DFT results

| compound | case | method | remark | result |
|---|---|---|---|---|
| OH-terminated α-cristobalite SiO₂(101), 4.9 single SiOH/nm² | reaction O-Ni(C5H5)* + H2O → O-Ni(OH)* + CpH (co-reactant's ligand exchange; following O-H* + NiCp2 → O-Ni(C5H5)* + CpH; the grafted Ni is bonded to one O of the surface), 1.63 nm² surface cell | transition-state theory on HSE06-D3(BJ)//r²SCAN+rVV10 | r2SCAN+rVV10 missed its lab check on barriers; a higher saddle may lie on the way; the products lie above the transition state | decadic logarithm of the rate per available site in 1/s, from the gas phase over the barrier, at 1 Torr and 100 °C -4.5; decadic logarithm of the rate per available site in 1/s, from the gas phase over the barrier, at 1 Torr and 200 °C -3.2; decadic logarithm of the rate per available site in 1/s, from the gas phase over the barrier, at 1 Torr and 300 °C -2.3; decadic logarithm of the rate per available site in 1/s, from the gas phase over the barrier, at 1 Torr and 400 °C -1.7; log k (base 10, s⁻¹) referenced to the adsorbed state, T = 100 °C -2.9; log k (base 10, s⁻¹) referenced to the adsorbed state, T = 200 °C 0.4 |
| Ge(111) with one F bonded to every outermost Ge atom | etch step (*Ge)2GeF2 + Cl2(g) → (*Ge)GeClF2 + *GeCl (Cl2 breaking the Ge-Ge back bond; once the site has reacted with 1 F2), 1.25 nm² surface cell | transition-state theory on HSE06-D3(BJ)//r²SCAN+rVV10 | r2SCAN+rVV10 missed its lab check on barriers; a lower path may exist; an adsorbed atom starts beneath the surface | log10 of the rate in s⁻¹ at which a free site reacts over the barrier with the gas at 1 Torr, 25 °C -11.2; log10 of the rate in s⁻¹ at which a free site reacts over the barrier with the gas at 1 Torr, 250 °C -5.3; log10 of the rate in s⁻¹ at which a free site reacts over the barrier with the gas at 1 Torr, 600 °C -2.1; common logarithm of the elementary-step rate constant in s⁻¹ at 25 °C, referenced to the adsorbed state -4.3; common logarithm of the elementary-step rate constant in s⁻¹ at 250 °C, referenced to the adsorbed state 2.7 |